LAK predicts that BaSrTiSnO6 [Pmmm] has a hole effective mass (harmonic mean over directions) of 1.105 m_e.
GGA-PBEsol predicts that a (100) film of GaAl2As3 (about 8 Å thick ({110} on the underlying cubic axes), with Sb for the outermost As) has an electron affinity of 3.96 eV.
rSCAN predicts that Sc2InN3 [P-3m1] has a calculated largest energy gap near the Fermi level of 0.882 eV and a calculated HOMO-LUMO gap of 0.882 eV.
Experiment gives ZnTe (F-43m) an ionisation energy of 5.79 eV. PBE+D4 predicts that the (10-10) surface of hexagonal ZnTe [P6_3mc, No. 186] (12.4 Å thick film) has an ionisation energy of 4.28 eV.
r²SCAN gives orthorhombic TaWMoSi6 [Fmm2, No. 42] a lattice constant a of 4.571 Å, a unit-cell edge length b of 7.912 Å, a c-axis lattice parameter of 13.70 Å, a crystallographic density Dx of 8.433 g/cm^3, an average nearest-neighbor distance of 2.618 Å and a smallest interatomic separation of 2.609 Å.
r²SCAN predicts that the (010) surface of orthorhombic PtPdSi2 [Pmn2_1, No. 31] (11.1 Å thick film) has a specific surface energy of 1.65 J/m^2.
GGA-PBEsol gives orthorhombic Pt10HgPbSi2 [Pmmm, No. 47] (remark: doubtful) a mean density of states in a window of roughly ±0.4 eV centred on EF of 0.431 states/eV per atom.
GGA-PBE gives the (11-20) surface of trigonal InAl2Sb3 [P3m1, No. 156] (6.6 Å thick film) (remark: doubtful: it includes the strain energy of another functional's geometry) a specific surface energy of 0.46 J/m^2.
r²SCAN predicts that tetragonal ordered In0.75Ga0.25Te [I-42m, No. 121] has a calculated lowest direct band-gap energy E_dir of 0.169 eV.
GGA-PBE predicts that a neutral Si vacancy defect (next to 4 Ge) in tetragonal GeSi2 [I-4m2, No. 119] (supercell of 30 atoms, under silicon-rich conditions) has a formation enthalpy of 2.76 eV.
DFT-LDA gives the (11-20) surface of AuInTe2 [P3m1] (9.3 Å film) a calculated lowest direct band-gap energy E_dir of 1.019 eV.
DFT-LDA predicts that AlFe [Pm-3m] has a net magnetic moment μ of 0.30 μB per atom.